- barium hexafluoroplumbate in R3̄m, in the BaMoF₆ lattice: HSE06 hybrid DFT calculated band gap 5.48 eV
- Cu1 Mo4 Pt3 in Cmm2, in the Mo₄Pt₃Ag lattice: DFT (PBEsol) electron-phonon coupling constant λ 0.409, electrons' mean free path at 300 K 4.577 nm
- F6 N1 O2 Pt1 in Cmmm, P = 1.5 GPa: r²SCAN+D3(BJ) lowest optical phonon at the zone centre (negative if imaginary) -273.6 cm⁻¹
- Br3 I2 In3 Tl2 in C2/m: r2SCAN meta-GGA mean electronic relative permittivity 5.489, long-wavelength refractive index (mean over directions) 2.343